First-principles data

C10H8Br2N2Pb (space group C2/c) by r2SCAN+rVV10 => electron effective mass 2.30 m₀
Tl<sub>2</sub>Cu<sub>2</sub>SnS<sub>4</sub> (space group No. 72) by DFT (r2SCAN) => electron effective mass 0.38 m₀